HSE06 hybrid DFT gives CaY$_{2}$Au$_{3}$ (space group P4/mmm) a density of electronic states g(E) within roughly 0.2 eV on either side of the Fermi level of 0.555 states/eV per atom.

r2SCAN meta-GGA predicts that the (10-10) surface of Zr3Ir2RhAl3 (space group P-62m) (12.2 Å film) has a density of electronic states g(E) within roughly 0.2 eV on either side of the Fermi level of 0.681 states/eV per atom.